## tetragonal W2N [I4_1/amd, tetragonal], free-standing 0.48 nm diameter [110] nanowire, wire stoichiometry W6N3, 9-atom 1D unit cell, axial current, 300 K, resolved by projection on spheres around the atoms
DFT-r2SCAN results
remark: partly reconstructed from the ideal cut; magnetic here, unlike the bulk, perhaps spuriously; functionals differ widely on its moments; another spin state competes
G_undercoordinated/G_total (ballistic): 83.0 %

## orthorhombic Cu3Al [Pmmn, orthorhombic], free-standing 0.63 nm thick (100) film, with the a axis shorter than b, 3 atomic layers, 300 K, current along [001], by projection on atomic spheres
DFT-r2SCAN results
relative contribution of atomic layer 1 from the top (aluminum and copper) to the ballistic conductance: 35.0 %
relative contribution of atomic layer 2 from the top (aluminum and copper) to the ballistic conductance: 30.0 %

## orthorhombic TiSi2 [Cmcm, orthorhombic], free-standing 1.51 nm diameter [001] nanowire, wire stoichiometry Ti15Si30, 45-atom 1D unit cell, axial current, 300 K, resolved by projection on spheres around the atoms
DFT-r2SCAN results
remark: magnetic here, unlike the bulk, perhaps spuriously
G_undercoordinated/G_total (ballistic): 72.0 %

## cubic CoSi [P2_13, cubic], free-standing 1.77 nm thick (111) film, 28 atomic layers thick, different top and bottom surfaces, Co outermost on top and cut 0.71 Å above the next Si layer, current flow along [10-1] at 300 K, from projections on atom-centered spheres
DFT-r2SCAN results
remark: magnetic here, unlike the bulk, perhaps spuriously; functionals differ widely on its moments
relative contribution of atomic layer 7 from the top (cobalt) to the ballistic conductance: 8.4 %
relative contribution of atomic layer 8 from the top (silicon) to the ballistic conductance: 0.1 %
relative contribution of atomic layer 9 from the top (cobalt) to the ballistic conductance: 1.9 %
relative contribution of atomic layer 10 from the top (silicon) to the ballistic conductance: 0.4 %
relative contribution of atomic layer 11 from the top (cobalt) to the ballistic conductance: 5.9 %
relative contribution of atomic layer 12 from the top (silicon) to the ballistic conductance: 0.1 %

## trigonal Ni2Al3 [P-3m1, trigonal], free-standing 1.15 nm diameter [2-1-10] nanowire, wire stoichiometry Al19Ni12, 31-atom 1D unit cell, axial current, 300 K, resolved by projection on spheres around the atoms
DFT-r2SCAN results
G_undercoordinated/G_total (ballistic): 67.0 %

## hexagonal Ti [P6_3/mmc, hexagonal], free-standing 1.78 nm thick (10-10) film, 14-atomic-layer slab, both surfaces Ti-terminated and cut 0.85 Å above the next layer, T = 300 K, transport along [1-210], projected onto atomic spheres
DFT-r2SCAN results
remark: magnetic here, unlike the bulk, perhaps spuriously; functionals differ widely on its moments; the density wasn't fully converged; its bands differ slightly from the self-consistent ones
relative contribution of atomic layer 7 from the top to the ballistic conductance: 6.6 %
relative contribution of atomic layer 8 from the top to the ballistic conductance: 6.6 %
relative contribution of atomic layer 9 from the top to the ballistic conductance: 6.2 %
relative contribution of atomic layer 10 from the top to the ballistic conductance: 6.3 %
relative contribution of atomic layer 11 from the top to the ballistic conductance: 5.8 %
relative contribution of atomic layer 12 from the top to the ballistic conductance: 5.8 %

## cubic ScAl [Pm-3m, cubic], free-standing 0.84 nm thick (100) film, 5 atomic layers thick, Al-terminated top and bottom, current in the [010] direction at 300 K, site-projected within atomic spheres
DFT-r2SCAN results
relative contribution of atomic layer 1 from the top (aluminum) to the ballistic conductance: 7.3 %
relative contribution of atomic layer 2 from the top (scandium) to the ballistic conductance: 40.1 %
relative contribution of atomic layer 3 from the top (aluminum) to the ballistic conductance: 5.2 %

## tetragonal CuAl2 [I4/mcm, tetragonal], free-standing 1.12 nm thick (101) film, 18-atomic-layer slab, Al-terminated on both sides, unrelaxed spacing of 0.34 Å to the subsurface Cu layer, ordered N adlayer (4.3 atoms/nm²) on the top surface, T = 300 K, transport along [1-1-1], projected onto atomic spheres
DFT-r2SCAN results
remark: partly reconstructed from the ideal cut
relative contribution of adsorbed nitrogen to the ballistic conductance: 7.0 %
relative contribution of atomic layer 1 from the top (aluminum) to the ballistic conductance: 3.7 %
relative contribution of atomic layer 2 from the top (copper) to the ballistic conductance: 7.7 %
relative contribution of atomic layer 3 from the top (aluminum) to the ballistic conductance: 2.7 %
relative contribution of atomic layer 4 from the top (aluminum) to the ballistic conductance: 2.3 %
relative contribution of atomic layer 5 from the top (copper) to the ballistic conductance: 8.4 %

## MoSi2 [I4/mmm], free-standing 1.19 nm thick (101) film, 12 atomic layers, both faces Si-terminated and cut 0.99 Å above the next Mo layer, with 7.4 H atoms/nm² adsorbed in an ordered layer on the top face, 300 K, current along [010], by projection on atomic spheres
DFT-r2SCAN results
relative contribution of atomic layer 6 from the top (silicon) to the ballistic conductance: 0.7 %
relative contribution of atomic layer 7 from the top (silicon) to the ballistic conductance: 0.9 %
relative contribution of atomic layer 8 from the top (molybdenum) to the ballistic conductance: 18.9 %
relative contribution of atomic layer 9 from the top (silicon) to the ballistic conductance: 1.8 %
relative contribution of atomic layer 10 from the top (silicon) to the ballistic conductance: 1.8 %
relative contribution of atomic layer 11 from the top (molybdenum) to the ballistic conductance: 40.8 %

## trigonal Pt2Al3 [P-3m1, trigonal], free-standing 0.97 nm diameter [0001] nanowire, wire stoichiometry Al14Pt10, 24-atom 1D unit cell, axial current, 300 K, resolved by projection on spheres around the atoms
DFT-r2SCAN results
G_undercoordinated/G_total (ballistic): 81.0 %

## tetragonal Os2Al3 [I4/mmm, tetragonal], free-standing 3.09 nm thick (101) film, atomic layers: 51, termination: Al on both faces, as-cut spacing to next Al layer: 0.59 Å, temperature: 300 K, transport direction: [010], projection: atomic spheres
DFT-r2SCAN results
remark: magnetic here, unlike the bulk, perhaps spuriously; functionals differ widely on its moments
relative contribution of atomic layer 31 from the top (aluminum) to the ballistic conductance: 0.2 %
relative contribution of atomic layer 32 from the top (aluminum) to the ballistic conductance: 0.4 %
relative contribution of atomic layer 33 from the top (osmium) to the ballistic conductance: 4.7 %
relative contribution of atomic layer 34 from the top (osmium) to the ballistic conductance: 4.4 %
relative contribution of atomic layer 35 from the top (aluminum) to the ballistic conductance: 0.4 %
relative contribution of atomic layer 36 from the top (aluminum) to the ballistic conductance: 0.2 %

## cubic Ir [Fm-3m, cubic], free-standing 5.12 nm thick (111) film, 23 atomic layers thick, [10-1] transport at 300 K, states projected onto atom-centered spheres
DFT-r2SCAN results
relative contribution of atomic layer 1 from the top to the ballistic conductance: 5.5 %
relative contribution of atomic layer 2 from the top to the ballistic conductance: 4.7 %
relative contribution of atomic layer 3 from the top to the ballistic conductance: 4.0 %
relative contribution of atomic layer 4 from the top to the ballistic conductance: 4.1 %
relative contribution of atomic layer 5 from the top to the ballistic conductance: 4.2 %
relative contribution of atomic layer 6 from the top to the ballistic conductance: 4.3 %

## PtAl2 [Fm-3m], free-standing 0.83 nm thick (110) film, 4 atomic layers, 300 K, current along [1-10], by projection on atomic spheres
DFT-r2SCAN results
relative contribution of atomic layer 1 from the top (aluminum and platinum) to the ballistic conductance: 25.5 %
relative contribution of atomic layer 2 from the top (aluminum and platinum) to the ballistic conductance: 24.5 %

## trigonal Cu2Al3 [P-3m1, trigonal], free-standing 2.99 nm thick (0001) film, 30 atomic planes, both surfaces ending in Al 0.95 Å above the adjacent Cu plane as cut, current in the [11-20] direction at 300 K, from atomic-sphere projections
DFT-r2SCAN results
remark: magnetic here, unlike the bulk, perhaps spuriously; another spin state competes
relative contribution of atomic layer 1 from the top (aluminum) to the ballistic conductance: 4.0 %
relative contribution of atomic layer 2 from the top (copper) to the ballistic conductance: 6.6 %
relative contribution of atomic layer 3 from the top (aluminum) to the ballistic conductance: 1.9 %
relative contribution of atomic layer 4 from the top (copper) to the ballistic conductance: 5.8 %
relative contribution of atomic layer 5 from the top (aluminum) to the ballistic conductance: 2.2 %
relative contribution of atomic layer 6 from the top (aluminum) to the ballistic conductance: 1.7 %

## orthorhombic Ni2Si [Pnma, orthorhombic], free-standing 1.23 nm thick (100) film, atomic layers: 30, termination: Ni on both faces, as-cut spacing to next Ni layer: 0.63 Å, temperature: 300 K, transport direction: [010], projection: atomic spheres
DFT-r2SCAN results
relative contribution of atomic layer 1 from the top (nickel) to the ballistic conductance: 7.5 %
relative contribution of atomic layer 2 from the top (nickel) to the ballistic conductance: 5.0 %
relative contribution of atomic layer 3 from the top (silicon) to the ballistic conductance: 0.9 %
relative contribution of atomic layer 4 from the top (silicon) to the ballistic conductance: 1.0 %
relative contribution of atomic layer 5 from the top (nickel) to the ballistic conductance: 4.1 %
relative contribution of atomic layer 6 from the top (nickel) to the ballistic conductance: 4.4 %